Calculations on TlAgZnF₆ (P3̄1c, trigonal) (for T = 300 K) with r2SCAN yield a median free path (heat carriers) of 6.5 nm, a median speed (heat carriers) of 1.3 km/s and a median lifetime (heat carriers) of 4.4 ps. Calculations on CaLaCoNbO₆ (Pc, monoclinic) (for T = 300 K) with r²SCAN+U yield a median free path (heat carriers) of 35 nm, a median speed (heat carriers) of 3.2 km/s and a median lifetime (heat carriers) of 10 ps.